DFT results

Within B2GP-PLYP-D3(BJ)//ωB97X-D3(BJ), the reaction HfH2F2(g) + e⁻ → HfHF2⁺(g) + H⁻(g) + e⁻ (remark: not checked against measurements) is found to have a thermodynamic threshold (T = 0 K) of 10.54 eV.
C5H7O2⁻(aq) (singlet; ligand, in any protonation state: acetylacetonate) was studied in ωB97M-V/SMD//B3LYP-D4 with 12 explicit outer waters, where its average net IAO charge on all outer waters combined equals -0.38 e.
Within r2SCAN, a pair made of N at the O position and Si at the Ga position (NO–SiGa) in InGaZnO4 (IGZO) (P2/m, #10) (Ga and Zn ordered in rows, charge 0, C1 symmetry, atom: the defect's Si, with 3 O and 1 N as neighbours) is found to have an Einstein frequency along the stiffest axis (all other atoms fixed) of 634 1/cm, a middle principal Einstein frequency of the atom with the rest of the lattice held fixed of 601 1/cm and a lowest principal Einstein frequency of the atom with the rest of the lattice held fixed of 547 1/cm.
Within PBEsol on HSE06 geometries, a vacancy of O in HfSiO4 (I41/amd) (charge -3, spin 1/2, about Cs symmetry, nucleus: Si with 3 O at 1.77 to 1.78 Å and 1 Hf at 2.53 Å, 2.53 Å from the atom with the most spin) (remark: the state is in doubt; the isotropic part lacks core polarization) is found to have an isotropic hyperfine interaction with the ²⁹Si nucleus of 25.7 MHz and an anisotropic ²⁹Si hyperfine constant b (A∥ = a + 2b) of -16.0 MHz.